{"formula": "ordered Ge0.5Si0.5O2 (100) surface", "sg": "Cmmm", "case": "slab thickness = 12.3 Å", "xc": "DFT (PBE)", "mean NN distance [Å]": 1.782, "distance between the top and bottom atomic planes of the slab [Å]": 11.86, "minimum interatomic distance [Å]": 1.698}